First-principles data

## ruthenium monoaluminide (RuAl) (space group Pm3̄m, No. 221), random substitution of ruthenium by fluorine, concentration 24% on the ruthenium sublattice, 11.8 per 100 sites overall
PBEsol results
remark: the lattice partly rebuilt itself on relaxing
shortest distance from F to the nearest F: 2.26 Å
shortest distance from F to the nearest Ru: 2.19 Å
shortest distance from F to the nearest Al: 1.78 Å
shortest distance from Ru to the nearest Ru: 2.33 Å
shortest distance from Ru to the nearest Al: 2.40 Å
shortest distance from Al to the nearest Al: 2.65 Å